Calculated properties

Compound & Space group & System & Method & Remark & Result & measured \\
\hline
CdRhCl$_6$ & R$\bar{3}$, rhombohedral & - & PET-OMat-S (machine-learned potential) & - & V/N 23.5 Å³/atom & - \\
Mo$_2$ZnO$_4$ & Fd$\bar{3}$m, cubic & +1.5% uniaxial deformation along [110] & GGA-PBEsol & - & V/N 10.9 Å³/atom & - \\
MoS$_2$ (moly disulfide) & R$\bar{3}$m, rhombohedral & in the unit cell of NbS$_2$ & rev-vdW-DF2 & - & density of states within about 0.2 eV of the Fermi energy 0.483 states/eV per atom; avg. Fermi velocity v$_F$ 3.179 10⁵ m/s & - \\
NbW$_2$AlC$_2$ & P6$_3$/mmc, hexagonal & - & GGA-PBEsol & - & V/N 12.5 Å³/atom & - \\
RbAuS2 & Cmcm & - & TPSS & - & electron effective mass 0.64 m_0 & - \\
Sc$_5$RhNi$_4$ & P4/mmm, tetragonal & - & SevenNet-l3i5 (machine-learned potential) & - & ΔE$_f$ -0.63 eV/atom & - \\
CaSe (calcium monoselenide) & Pm$\bar{3}$m, cubic & - & WC & - & V/N 23.3 Å³/atom & - \\
Al4CO4 & Cmc21 & - & r²SCAN & doubtful & hole eff. mass (directional harmonic avg.) 5.221 m_0 & - \\
Sc$_4$CuZnGa$_2$ & R$\bar{3}$m, rhombohedral & - & LDA (VWN) & - & theoretical VBM–CBM gap 0.00 eV & - \\
Y$_4$Co$_2$Sn$_5$ & C2/m, monoclinic & +0.5% equibiaxial strain in (010) & HSE & - & V/N 23.1 Å³/atom & - \\
CsSbTe$_2$ & R3m, rhombohedral & - & DD-RSH-CAM & - & theoretical VBM–CBM gap 1.08 eV & - \\
Fe$_3$Co$_3$Ni & I4mm, tetragonal & +2.4% equibiaxial strain in (110) & SevenNet-l3i5 (machine-learned potential) & doubtful: it relaxed to a cell whose proportions differ from the given one's by over 8% & V/N 11.6 Å³/atom & - \\
C$_6$H$_6$In$_2$F$_2$O$_4$ & P$\bar{1}$, triclinic & - & AK13 & - & electron effective mass 1.57 m_0 & - \\
fcc Ar & Fm-3m & - & r2SCAN+D3(BJ) & - & V/N 37.1 Å³/atom & - \\
La$_2$RuAlO$_6$ & R$\bar{3}$, rhombohedral & - & MACE-MPA-0 (machine-learned potential) & without LO-TO splitting & highest-frequency Γ mode without LO–TO splitting 614 cm⁻¹ & - \\
Nb$_4$Ru$_2$CoCu & Amm2, orthorhombic & - & PET-OMat-S (machine-learned potential) & - & Voigt–Reuss–Hill shear modulus 44.05 GPa; Hill Young's modulus E$_H$ 122.9 GPa; Hill-averaged Poisson ratio 0.396; polycrystalline P-wave velocity 5.229 km/s; polycrystalline transverse sound velocity 2.173 km/s; Debye temperature from elastic constants 293.6 K & - \\
ErRu2GaC & Cmcm, orthorhombic & - & HSE & - & theoretical VBM–CBM gap 0.00 eV & - \\
Mo$_3$Pt$_5$ & P4/mmm, tetragonal & - & DFT-LDA & - & density of states within about 0.2 eV of the Fermi energy 0.736 states/eV per atom & - \\
PbSnS$_2$ & Amm2, orthorhombic & -1% equibiaxial strain in (001) & RS-DDH & - & theoretical VBM–CBM gap 0.69 eV & unstrained PbSnS2 (Pnma): optical gap = 1.05 eV \\
Ti3V3MoNi & R-3 & - & SOGGA & - & density of states within about 0.4 eV of the Fermi energy 1.251 states/eV per atom & - \\
SnC (tin monocarbide) & R3m, rhombohedral & - & PET-OMAD-S (machine-learned potential) & - & ΔE$_f$ 0.75 eV/atom & - \\
RuPtGe2Si2 & R-3m, rhombohedral & - & SevenNet-l3i5 (machine-learned potential) & without LO-TO splitting & highest-frequency Γ mode without LO–TO splitting 257 cm⁻¹ & - \\
TiNb$_4$ & C2/m, monoclinic & -1.6% uniaxial deformation along [100] & HSE & - & theoretical VBM–CBM gap 0.00 eV & - \\
Ag$_2$Li$_2$MoO$_4$ & C2/m, monoclinic & - & optB88-vdW & doubtful: it includes the strain energy of another functional's geometry & ΔE$_f$ -1.61 eV/atom & - \\
Hf$_2$GaN & P6$_3$/mmc, hexagonal & - & HSE & - & ΔE$_f$ -1.17 eV/atom & - \\
VWMoSe$_6$ & P3m1, trigonal & in the unit cell of NbWMoSe$_6$ & GGA-PBEsol & - & total magnetic moment per atom 0.09 Bohr magnetons per atom & - \\
RbKNaAs & P6$_3$mc, hexagonal & - & GGA-PBEsol & - & extinction coefficient k at 193 nm 0.643 & - \\
Sn$_4$N$_5$ & C2/m, monoclinic & - & GGA-PBEsol & - & density of states within about 0.2 eV of the Fermi energy 0.192 states/eV per atom & - \\
Ga$_3$AlBP$_5$ & R3m, rhombohedral & - & BEEF-vdW & - & ΔE$_f$ -0.31 eV/atom & - \\
ZrCoSi & Pnma, orthorhombic & -3% equibiaxial strain in (100) & GGA-PBEsol & - & density of states within about 0.4 eV of the Fermi energy 0.677 states/eV per atom; energy relative to the unstrained structure 29.55 meV atom⁻¹; average in-plane normal stress (+ tensile, − compressive) -10.98 GPa & - \\
TiCr2AlC2 & P63/mmc & -2% uniaxial strain along [0001] & HSE & - & total magnetic moment per atom 0.72 Bohr magnetons per atom & - \\
HfCuIn & P$\bar{6}$2m, hexagonal & (0001)-plane biaxial strain: +1.5%, cell clamped out of plane & PET-OMat-S (machine-learned potential) & - & energy relative to the unstrained structure 6.560 meV atom⁻¹; average in-plane normal stress (+ tensile, − compressive) 3.708 GPa & - \\